Formula; System; Method; Remark; Long-range migration barrier from the lowest-energy site, charge state +1 [eV]
H interstitial in amorphous In-Sn-O (In:Sn = 5:1); 155-atom sample no. 3; HSE06 hybrid DFT; "a learned potential made the glass; the activation energy is too high, to judge by measurements on In-Ga-Zn oxides"; 1.43
interstitial H in amorphous In-Hf-Zn oxide (In:Hf:Zn = 3:1:2); 145-atom sample no. 6; DD-PBE0; "a learned potential made the glass; the activation energy is too high, to judge by measurements on In-Ga-Zn oxides; corrected for the glass's own relaxation"; 1.70